We ran PET-OMAD-S (machine-learned potential) on InPd<sub>2</sub> [C2/m] and found that its mean atomic volume is 16.2 A^3/atom.

When Pt substituting for Ni in CaNi4Sn2 [I4/mcm] (1 in 16) is calculated with HSE06, the average DOS within approximately ±0.4 eV of the Fermi level is 0.377 states/eV per atom.

We ran PBEsol on a (010) slab of Sc<sub>6</sub>Se<sub>5</sub>S [C2/m] (11.4 Å slab) and found that its average DOS within approximately ±0.2 eV of the Fermi level is 0.378 states/eV per atom.

We ran LDA on a (110) slab of SnInAu [F-43m] (7.0 Å slab) and found that its γ<sub>surf</sub> is 0.86 J/m².

When Ge substituting for Si (site 2 of 2) in 4H-SiC [P63mc] (1 in 16) is calculated with HSE06 (remark: doubtful: it includes the strain energy of another functional's geometry), the energy of substitution is 1.39 eV.

When a neutral Hf vacancy (V<sub>Hf</sub>) in GaHf<sub>2</sub>C [R-3m] (28-atom host supercell) is calculated with LDA, the average DOS within approximately ±0.4 eV of the Fermi level is 0.436 states/eV per atom.

When Zr2Ni3CuGa2 [P3m1] is calculated with vdW-DF3-opt2, the average DOS within approximately ±0.2 eV of the Fermi level is 0.541 states/eV per atom.

When a substitutional Au impurity at the Pt site (Au<sub>Pt</sub>) (site 1 of 5) in Zn<sub>3</sub>Pt<sub>12</sub>Nb [P4/mmm] (1 of 24 replaced) is calculated with r2SCAN, the energy of substitution is 1.04 eV.

When a (11-20) slab of In<sub>2</sub>ZnIr [P6<sub>3</sub>/mmc] (11.1 Å slab) is calculated with optB88-vdW (remark: doubtful: it includes the strain energy of another functional's geometry), the γ<sub>surf</sub> is 1.07 J/m².

When the (100) surface of Mn2CrCGe [I4/mcm] (7.8 Å film) is calculated with PBEsol+DMFT, the theoretical VBM–CBM gap is 0.00 eV.

We ran PBEsol on a substitutional Co impurity at the Rh site (Co<sub>Rh</sub>) (site 1 of 2) in NiRh<sub>4</sub>Ca<sub>2</sub>B<sub>4</sub> [Fmmm] (1 of 12 replaced) and found that its energy of substitution is 0.76 eV.

When a neutral Mg vacancy (V<sub>Mg</sub>) (next to 3 In, 1 Ir, 4 Mg and 3 Pd) in In<sub>2</sub>PdIrMg<sub>4</sub> [P-6m2] (32-atom host supercell) is calculated with SG4, the average DOS within approximately ±0.4 eV of the Fermi level is 0.447 states/eV per atom.

When a (001) slab of ferrous pseudobrookite (Ti<sub>2</sub>FeO<sub>5</sub>) (15.0 Å slab) is calculated with r2SCAN, the total magnetic moment per atom is 0.50 μ_B/atom.

We ran PBEsol on PtCo<sub>5</sub>MoTa [Amm2] and found that its average DOS within approximately ±0.4 eV of the Fermi level is 0.868 states/eV per atom, its spin polarization near the Fermi level is -7.03 % and its maximum atom-resolved spin moment is 0.493 μB.

We ran HSE06+D3(BJ) on IrLi<sub>2</sub>I<sub>6</sub> [P-31m] and found that its mean atomic volume is 28.5 A^3/atom.

We ran r2SCAN+SOC on the neutral Pd self-interstitial (Pd<sub>i</sub>) in Pd<sub>3</sub>Ca<sub>2</sub>Sb<sub>4</sub> [I4/mmm] (36-atom cell, chemical potentials of the pure elements) (remark: doubtful: it includes the strain energy of another functional's geometry) and found that its defect formation enthalpy ΔH<sub>f</sub> is 0.15 eV.